crystal  case  theory  remark  energy relative to AbbA BaaB stacking [meV per unit cell]  vertical distance between the nearest atomic planes of adjacent layers [Å]  dipole potential step (upper vacuum relative to lower vacuum) [mV]
a bilayer of GaSe-type GaInS2 (S-Ga-In-S from the bottom) in AbbA AccA stacking  sites lettered from the bottom, anions in capitals  r2SCAN+rVV10  not checked against measurements  71.80  3.771  -763.4